First-principles data

[TASK] H_i near the a-Y2O3/a-SiO2 interface, 2.0 Å into the amorphous SiO2 from interface 1, bonded to 1 O at charge +1, bonded to 1 Si at charge -1 (remark: one site in one model; shallow levels aren't counted; includes a wider rearrangement of the stack): equilibrium charge state for EF = E_VBM of a-Y2O3 = 1 e, defect charge state with the Fermi level at the conduction band edge of amorphous Y2O3 = -1 e